r²SCAN's bands fitted to HSE06's (with spin-orbit coupling) gives tetragonal Ag$_{2}$GaBS$_{4}$ (space group I$\bar{4}$) (temperature: 600, bands: hse06, carriers: electrons, doping: 19) an E$_{g}$ used (HSE06+SOC) of 2.80 eV.
r²SCAN's bands fitted to HSE06's (with spin-orbit coupling) gives hexagonal Ba$_{3}$Ir(CN)$_{3}$ (space group P6$_{3}$/m) an E$_{g}$ used (HSE06+SOC) of 1.15 eV.
r²SCAN's bands fitted to HSE06's (with spin-orbit coupling) gives tetragonal thallium gallium telluride (TlGaTe$_{2}$) (space group I4/mcm) an E$_{g}$ used (HSE06+SOC) of 0.81 eV.
r²SCAN's bands fitted to HSE06's (with spin-orbit coupling) gives rhombohedral strontium lead tin telluride (SrPb$_{2}$SnTe$_{4}$) (space group R$\bar{3}$m) (temperature: 900, bands: hse06, carriers: holes, doping: 19) an E$_{g}$ used (HSE06+SOC) of 0.59 eV.
r²SCAN's bands fitted to HSE06's (with spin-orbit coupling) predicts that monoclinic strontium gallium arsenide (SrGa$_{2}$As$_{2}$) (space group P2/m) has an E$_{g}$ used (HSE06+SOC) of 0.83 eV.
r²SCAN's bands fitted to HSE06's (with spin-orbit coupling) predicts that AgAlTe2 (space group I-42d) (temperature: 600, bands: hse06, carriers: electrons, doping: 19) has an E$_{g}$ used (HSE06+SOC) of 1.91 eV.
r²SCAN's bands fitted to HSE06's (with spin-orbit coupling) gives tetragonal lithium cadmium indium telluride (LiCd$_{2}$InTe$_{4}$) (space group I$\bar{4}$2m) an E$_{g}$ used (HSE06+SOC) of 1.71 eV.
r²SCAN's bands fitted to HSE06's (with spin-orbit coupling) gives tetragonal Ba$_{2}$InO$_{3}$I (space group P4/nmm) an E$_{g}$ used (HSE06+SOC) of 2.57 eV.
r²SCAN's bands fitted to HSE06's (with spin-orbit coupling) predicts that rhombohedral HgGa$_{4}$As$_{4}$Se (space group R3m) has an E$_{g}$ used (HSE06+SOC) of 0.90 eV.
r²SCAN's bands fitted to HSE06's (with spin-orbit coupling) predicts that tetragonal Ag$_{2}$CdSiSe$_{4}$ (space group I$\bar{4}$2m) has an E$_{g}$ used (HSE06+SOC) of 1.37 eV.
r²SCAN's bands fitted to HSE06's (with spin-orbit coupling) gives tetragonal cadmium beryllium selenide (CdBeSe$_{2}$) (space group I$\bar{4}$2d) (temperature: 600, bands: hse06, carriers: electrons, doping: 19) an E$_{g}$ used (HSE06+SOC) of 2.70 eV.
r²SCAN's bands fitted to HSE06's (with spin-orbit coupling) predicts that Al2CS (space group I-42d) has an E$_{g}$ used (HSE06+SOC) of 2.50 eV.
r²SCAN's bands fitted to HSE06's (with spin-orbit coupling) gives ScSbS3 (space group P21/m) an E$_{g}$ used (HSE06+SOC) of 1.44 eV.
r²SCAN's bands fitted to HSE06's (with spin-orbit coupling) predicts that monoclinic SbS$_{2}$ (space group C2/m) has an E$_{g}$ used (HSE06+SOC) of 1.69 eV.
r²SCAN's bands fitted to HSE06's (with spin-orbit coupling) predicts that CaFe2O4-type CaCo$_{2}$O$_{4}$ has an E$_{g}$ used (HSE06+SOC) of 3.55 eV.
r²SCAN's bands fitted to HSE06's (with spin-orbit coupling) predicts that monoclinic copper cadmium gallium sulfide (CuCdGaS$_{3}$) (space group Cm) has an E$_{g}$ used (HSE06+SOC) of 1.46 eV.